{"formula": "[Ag(C2H7NO)(OH)] species in an aqueous medium", "case": "linear, singlet, ligand bound by 1 amine N, protonated at alcohol O; ligand, in any protonation state: ethanolamine", "xc": "B3LYP-D4/C-PCM with 12 explicit outer waters", "mean silver–amine nitrogen bond length [angstrom]": 2.141, "d_avg(Ag–OH) [angstrom]": 2.098, "number of H-bonds donated to outer-shell waters": 2, "number of hydrogen bonds accepted from outer-sphere water molecules": 3}